Calculated properties

According to DFT-HSE06, La₄Si₂O₇S₃ [I4₁/amd] has an electronic contribution to the dielectric constant of 4.53, an index of refraction of 2.13, a birefringence δ of 0.016, a below-gap reflectance of 0.130 and an electronic part of the polarisability (αel) of 34.4 Å³ per formula unit.

According to DFT-r2SCAN, TbSF [P4/nmm] has an electronic contribution to the dielectric constant of 5.37, an ε_ion of 9.76, an index of refraction of 2.32, a birefringence δ of 0.288, a below-gap reflectance of 0.158 and an electronic part of the polarisability (αel) of 6.93 Å³ per formula unit.

According to DFT-HSE06, alpha-Sr₂V₂O₇ [P1̄] has an electronic contribution to the dielectric constant of 3.28, an index of refraction of 1.81, a birefringence δ of 0.044, a below-gap reflectance of 0.083 and an electronic part of the polarisability (αel) of 16.5 Å³ per formula unit.

At the DFT-HSE06 level, the platinum scandium oxide PtSc₆O₁₂ [R3̄] shows an electronic contribution to the dielectric constant of 8.01, an index of refraction of 2.83, a birefringence δ of 0.137, a below-gap reflectance of 0.228 and an electronic part of the polarisability (αel) of 36.0 Å³ per formula unit.

According to r2SCAN and r2SCAN+rVV10, BiSbSe₃ [Pnma] has an electronic contribution to the dielectric constant of 13.7, an ε_ion of 32.8, an index of refraction of 3.71, a birefringence δ of 0.753, a below-gap reflectance of 0.331 and an electronic part of the polarisability (αel) of 28.7 Å³ per formula unit.

According to DFT-r2SCAN, Sr₂SeO₅ [I4mm] has an electronic contribution to the dielectric constant of 3.11, an ε_ion of 11.2, an index of refraction of 1.76, a birefringence δ of 0.074, a below-gap reflectance of 0.076 and an electronic part of the polarisability (αel) of 11.7 Å³ per formula unit.

At the DFT-HSE06 level, Sr₃LaMn₂Ti₂O₁₂ [R3̄m] shows an electronic contribution to the dielectric constant of 7.16, an index of refraction of 2.68, a birefringence δ of 0.038, a below-gap reflectance of 0.208 and an electronic part of the polarisability (αel) of 37.7 Å³ per formula unit.

According to DFT-HSE06, CuNi2TeO6 [P1] has an electronic contribution to the dielectric constant of 4.48, an index of refraction of 2.12, a birefringence δ of 0.079, a below-gap reflectance of 0.128 and an electronic part of the polarisability (αel) of 13.5 Å³ per formula unit.

According to r2SCAN and r2SCAN+rVV10, In₂SbP [I4̄2d] has an electronic contribution to the dielectric constant of 12.4, an ε_ion of 2.72, an index of refraction of 3.53, a birefringence δ of 0.033, a below-gap reflectance of 0.311 and an electronic part of the polarisability (αel) of 22.5 Å³ per formula unit.

According to DFT-r2SCAN, RbIO₃ [R3m] has an electronic contribution to the dielectric constant of 3.31, an ε_ion of 4.15, an index of refraction of 1.82, a birefringence δ of 0.133, a below-gap reflectance of 0.085 and an electronic part of the polarisability (αel) of 9.74 Å³ per formula unit.

At the r2SCAN and PBEsol+U level, the bismuth ruthenium oxide Bi₂RuO₆ [C2/m] shows an electronic contribution to the dielectric constant of 16.5, an index of refraction of 4.06, a birefringence δ of 1.971, a below-gap reflectance of 0.365, an electronic part of the polarisability (αel) of 23.8 Å³ per formula unit and a highest polar LO phonon frequency of 823 cm-1.

According to DFT-HSE06, TaVO5 [Pnma] has an electronic contribution to the dielectric constant of 4.01, an index of refraction of 2.00, a birefringence δ of 0.030, a below-gap reflectance of 0.111 and an electronic part of the polarisability (αel) of 13.8 Å³ per formula unit.

At the DFT-HSE06 level, the strontium iron molybdenum oxide Sr₄FeMoO₈ [C2/m] shows an electronic contribution to the dielectric constant of 4.43, an index of refraction of 2.11, a birefringence δ of 0.099, a below-gap reflectance of 0.127 and an electronic part of the polarisability (αel) of 24.9 Å³ per formula unit.

At the r2SCAN and r2SCAN+rVV10 level, Zn(NO₃)₂·2H₂O [P2₁/c] shows an electronic contribution to the dielectric constant of 2.55, an ε_ion of 3.21, an index of refraction of 1.60, a birefringence δ of 0.161, a below-gap reflectance of 0.053 and an electronic part of the polarisability (αel) of 11.2 Å³ per formula unit.

At the DFT-HSE06 level, RbLaF4 [Pnma] shows an electronic contribution to the dielectric constant of 2.30, an index of refraction of 1.52, a birefringence δ of 0.025, a below-gap reflectance of 0.042 and an electronic part of the polarisability (αel) of 7.27 Å³ per formula unit.

According to DFT-HSE06, the yttrium uranium oxide Y₆UO₁₂ [R3̄] has an electronic contribution to the dielectric constant of 3.88, an index of refraction of 1.97, a birefringence δ of 0.055, a below-gap reflectance of 0.107 and an electronic part of the polarisability (αel) of 31.3 Å³ per formula unit.

According to r2SCAN and r2SCAN+rVV10, BaZnOTe [P6₃mc] has an electronic contribution to the dielectric constant of 5.72, an ε_ion of 6.09, an index of refraction of 2.39, a birefringence δ of 0.400, a below-gap reflectance of 0.168 and an electronic part of the polarisability (αel) of 14.8 Å³ per formula unit.

According to DFT-HSE06, the gold fluoride AuF₄ [Fdd2] has an electronic contribution to the dielectric constant of 3.92, an index of refraction of 1.98, a birefringence δ of 0.410, a below-gap reflectance of 0.108 and an electronic part of the polarisability (αel) of 8.18 Å³ per formula unit.

At the DFT-r2SCAN level, Cs₂Sr₂(CO₃)₃ [I2₁3] shows an electronic contribution to the dielectric constant of 2.64, an index of refraction of 1.62, a birefringence δ of 0.000, a below-gap reflectance of 0.057, an electronic part of the polarisability (αel) of 21.4 Å³ per formula unit and a highest polar LO phonon frequency of 1496 cm-1.

According to DFT-HSE06, CuSc₂B₄O₁₀ [P2₁/c] has an electronic contribution to the dielectric constant of 3.65, an index of refraction of 1.91, a birefringence δ of 0.068, a below-gap reflectance of 0.098 and an electronic part of the polarisability (αel) of 16.0 Å³ per formula unit.

According to r2SCAN+U and HSE06, the lanthanum zinc manganese oxide La₂ZnMnO₆ [P2₁/c] has an electronic contribution to the dielectric constant of 5.28, an ε_ion of 20.3, an index of refraction of 2.30, a birefringence δ of 0.028, a below-gap reflectance of 0.155 and an electronic part of the polarisability (αel) of 16.7 Å³ per formula unit.

According to DFT-HSE06, Al₃O₃N [R3̄m] has an electronic contribution to the dielectric constant of 3.35, an index of refraction of 1.83, a birefringence δ of 0.014, a below-gap reflectance of 0.086 and an electronic part of the polarisability (αel) of 6.67 Å³ per formula unit.

According to DFT-HSE06, the barium gadolinium gold selenide BaGdAuSe₃ [Cmcm] has an electronic contribution to the dielectric constant of 7.03, an index of refraction of 2.65, a birefringence δ of 0.164, a below-gap reflectance of 0.205 and an electronic part of the polarisability (αel) of 25.5 Å³ per formula unit.

At the DFT-HSE06 level, Al₃AsTe₃ [Cm] shows an electronic contribution to the dielectric constant of 7.66, an index of refraction of 2.77, a birefringence δ of 0.044, a below-gap reflectance of 0.220 and an electronic part of the polarisability (αel) of 33.0 Å³ per formula unit.